HCl adsorption on clean Ia-3 In2O3(111), coverage 0.56 per nm², reacted: split into Cl (on In) and H (on O), 1 Cl-H bond opened | HSE06-D3//r²SCAN+rVV10 (remark: not checked against measurements; other products may be lower) | energy change on reactive adsorption of the gas-phase molecule (negative if exothermic) -2.80 eV
amorphous Al2O3 on ZnO(11-20), mean line of the regular Zn atoms inside the ZnO in a stack | PBEsol on HSE06 geometries (remark: one small model of the interface) | standard deviation of the initial-state Zn 2p core-level shift across atoms 0.03 eV
Al_3 cluster on 1L-WSe2, lowest-lying isomer found, unreacted with the support | r²SCAN+rVV10 (remark: this method missed its lab check; the program warned about an electronic state) | E_b = [n E_adatom/slab − E_cluster/slab − (n − 1) E_slab]/n 0.72 eV | ΔE for detaching one adatom to infinite separation on the surface 1.35 eV
rhombohedral ZnInGaO4 (No. 160), substitutional Be impurity at the In site, 1×10²⁰ cm⁻³ of off-center beryllium in the -1 charge state, ordered host model, no scattering by free electrons or holes | PBEsol (partly with r²SCAN force constants) + T-matrix and Boltzmann transport (remark: the same calculation in r2SCAN missed its lab check on dopants that give free carriers; the real, disordered material conducts heat much less well) | mean phonon-defect scattering rate at 0.5 THz (mass perturbation only) 0.014 ns⁻¹ | mean phonon-defect scattering rate at 1 THz (mass perturbation only) 0.19 ns⁻¹ | mean phonon-defect scattering rate at 1.5 THz (mass perturbation only) 0.99 ns⁻¹ | mean phonon-defect scattering rate at 2 THz (mass perturbation only) 1.9 ns⁻¹ | mean phonon-defect scattering rate at 3 THz (mass perturbation only) 11 ns⁻¹ | mean phonon-defect scattering rate at 4 THz (mass perturbation only) 31 ns⁻¹
SiBrCl3 on the Si/Ti-terminated C54 TiSi2(131) surface (a < b < c setting) | RPBE//rev-vdW-DF2 (remark: the same calculation in rev-vdW-DF2 missed its lab check) | E_ads (negative if bound) 0.13 eV | formation energy referenced to gas-phase HCl, SiH4, HBr and H2 -2.58 eV
gaseous GePhCl3⁺, doublet, cation of: trichloro(phenyl)germane | ωB97X-D3(BJ) | ZPVE 2.545 eV
wurtzite ZnO (No. 186), vacancy-mediated Mg diffusion on the Zn sublattice, path: the lowest for long-range travel within one plane, charge -2 | GGA-PBEsol (remark: a rival form or path lies close; not checked against measurements) | ΔP_min, lowest principal value of the transition-state elastic dipole tensor less the orientational average of the ground-state one (P > 0 for expansion) -4.6 eV | middle principal value of the elastic dipole difference between the transition state and the orientational average of the ground state, positive for expansion 0.3 eV | largest principal value of the saddle-point elastic dipole tensor relative to the orientationally averaged ground-state dipole tensor (positive for lattice expansion) 2.0 eV
aqueous-phase Ge–Si bond scission in the SiGe cluster model Ge(SiH3)(OH)2-SiH3 by HO2⁻ without O–O cleavage in the anion, 3 additional explicit water molecules, 1 M etchant, associative pathway, not the lowest path found | ωB97M-V/C-PCM//B3LYP-D4 (remark: this method missed its lab check; rough, as a constrained structure stands in for a saddle; ωB97M-V's barriers for Ge and SiGe are far above those from measured etch rates) | Gibbs energy of activation at 25 °C taken as the largest increase from the reactants or any preceding minimum 77.7 kJ mol⁻¹
the aqueous cleavage of the Si-O bond of Si(OCH3)2(CH2OC(O)(C(CH3)(=CH2)))-OCH3 by acid hydrolysis with H3O⁺, 3 further explicit waters, etchant at 1 mol/L, associative path | ωB97M-V/SMD//B3LYP-D4 (remark: this method missed its lab check; probably too high, as the hydronium must stay beside the bond) | free energy of the pre-reaction complex with respect to the isolated reactants at 25 °C 14.9 kJ mol⁻¹ | ΔG_TS1 referenced to the separate reactants (Si–O bond making and H transfer, T = 25 °C) 63.3 kJ mol⁻¹ | ΔG(INT1, adduct) at 25 °C relative to separated reactants 51.0 kJ mol⁻¹ | free energy of intermediate 2 (an adduct) with respect to the isolated reactants at 25 °C 50.2 kJ mol⁻¹ | G(TS2) − G(separated reactants) for Si–O bond breaking with H transfer at 25 °C 61.9 kJ mol⁻¹ | ΔG(separated reactants → product complex) at 25 °C 12.4 kJ mol⁻¹
gas-phase dissociation Ru(allyl)(cod) → Ru(allyl) + cod, cod: 1,5-cyclooctadiene | PBE0-D3(BJ)//ωB97X-D3(BJ) (remark: not checked against measurements) | bond strength (BDE, 0 K) 3.13 eV
dissociative (e,2e) reaction of gas-phase TiHCl leading to neutral TiH and the Cl⁺ ion | PBE0-D3(BJ)//ωB97X-D3(BJ) (remark: not checked against measurements) | thermochemical threshold at 0 K 17.76 eV
gas-phase protolysis InCp + HCOOH → In(HCOO) + CpH | transition-state theory with Eckart tunneling on ωB97M-V//ωB97X-D3(BJ) (remark: this method missed its lab check on rates) | log10 per-collision reaction probability (HPL, 100 °C) -11.3 | log10 per-collision reaction probability (HPL, 200 °C) -10.0 | log10 per-collision reaction probability (HPL, 300 °C) -9.1 | log10 per-collision reaction probability (HPL, 400 °C) -8.4
H-covered Si0.5Ge0.5(100) surface (2×1, 1 H on each dimer atom), etch step (*Si)Si(OH)3 + H2O(g) → *SiH + Si(OH)4(g) (H2O breaking the last Si-Si back bond; once the site has reacted with 2 H2O), cleaving the 2.36 Å bond of the Si initially bound to O (1.63, 1.64, 1.65 Å) and a second Si (2.36 Å), 1.22 nm² slab cell | RPBE//r²SCAN+rVV10 (remark: r2SCAN+rVV10 missed its lab check on barriers; may include the relief of strain in an etched pit; one random arrangement of the alloy) | reverse barrier from the adsorbed products 2.68 eV
the gas-phase ion-pair formation e⁻ + FeOCl → FeCl⁺ + O⁻ + e⁻ | PBE0-D3(BJ)//ωB97X-D3(BJ) (remark: not checked against measurements; a ground state's spin is unsure) | thermochemical threshold at 0 K 11.04 eV
OH-containing amorphous SiO2 (OH/Si molar ratio 1/6, cell composition Si36O75H6), one CO molecule | r²SCAN on r²SCAN+rVV10 geometries (remark: not checked against measurements; the glass is a bond-switching model; in some cells one of the path's saddles is unconfirmed, so the barrier may be too low, or what the saddle joins is unconfirmed, or the top is approximate, as no saddle converged) | activation energy for permeation, from the gas phase to the top of the easiest path through the glass (median of 5 cells) 0.86 eV | median migration energy E_m of 5 model cells (deepest site to the peak of the lowest-barrier path across the glass) 0.95 eV
SiO2 on strain-relaxed Si0.5Ge0.5(001), O atom (bonded to 2 Si at 1.62 to 1.63 Å with an angle of 148°; 4.8 Å into the amorphous SiO2 from the interface) in a stack | HSE (remark: one small model of the interface; the alloy is an ordered stand-in) | O IAO charge (ground state) -0.92 e